| crystal | symmetry | system | theory | remark | result |
|---|---|---|---|---|---|
| free-standing (110) slab of tetragonal (P42/nmc) ZrO2 with 2 cation layers | - | indexed on a 3.6 × 3.6 × 5.2 Å cell, in-plane lattice relaxed, with areas as cut, bare, held to its symmetry | HSE06 on r2SCAN+rVV10 geometries | not checked against measurements | parent-crystal ΔE vs. bulk monoclinic (P21/c) 95.3 meV per cation |
| monoclinic hafnia | P21/c | point defect Nb_Hf, charge +1, no free-carrier scattering, 1e20 defects/cm³, 300 K, relaxation-time approximation | PBEsol (partly with r2SCAN force constants) + T-matrix and Boltzmann transport | the same calculation in r2SCAN missed its lab check on dopants that give free carriers; the defect's scattering is probably a little low; the host's anharmonic force constants fit less well than usual | phonon frequency f_50 at 50% of the accumulated κph 2.2 THz; MFP at the 50% point of the phonon thermal conductivity accumulation function 43 nm |
| gas-phase reaction SiH2(PMe3) → SiH2 + PMe3 | - | - | CCSD(T)//PBE0-D3(BJ) | not checked against measurements | bond dissociation enthalpy at 298 K 155.7 kJ mol⁻¹ |
| cyclo[CCHCHCHCH] adsorbed on Si-terminated C54-TiSi2(111) precovered with 2.2 Ti(Cp) per nm² | - | 1.82 nm² cell | optB88-vdW//rev-vdW-DF2 | the same calculation in rev-vdW-DF2 missed its lab check on clean surfaces; the surface itself rearranges; the clean surface's cell may differ in width | shift in adsorption energy vs. the clean surface (positive if weaker) 0.64 eV |
| sapphire (aluminum oxide) | - | point defect P_O, charge 0, spin 1/2, about C2 symmetry, nucleus: O with 4 Al at 1.86 to 2.03 Å, 2.73 Å from the atom with the most spin, mean of 2 alike | r2SCAN on HSE06 geometries | - | ¹⁷O CQ 3.16 MHz; net unpaired spin inside the atomic Voronoi polyhedron 0.026 electrons |
| cubic hafnium nitride | Fm-3m | vacancy-mediated migration of W, on Hf's site, paired with a vacancy of Hf | HSE06 on r2SCAN geometries | not checked against measurements; a hybrid on so coarse a k-mesh is unreliable in a metal; activation energies built on it missed their lab check | 3D migration barrier 4.47 eV; E_saddle,max (solute hops) − E_min (solute–vacancy pair) 4.47 eV |
| the gas-phase reaction Ge(NEt2)2 → Ge(NEt2) + NEt2 | - | - | PBE0-D3(BJ) | - | Ge-N bond distance to the departing ligand in the reactant complex 1.846 Å; summed Wiberg-Mayer bond order to the departing ligand 1.06; relaxed stretching force constant of the bond being broken 318 N/m; Q_Bader(L), L = leaving ligand, reactant geometry -0.52 e; electronic dissociation energy with fragments kept at their geometries in the reactant 298 kJ mol⁻¹ |
| 2×1-reconstructed silicon (100) surface with each dimer capped by one NH2 and one H, every NH2 at the same end along the row | - | reaction N-H* + ZrCl4 → N-ZrCl3* + HCl (first ligand exchange), 1.18 nm² cell | r2SCAN+rVV10 | - | outward dipole moment change Δμ per cell after the reaction step, relative to the surface before it, excluding any gas-phase product -0.73 e Å |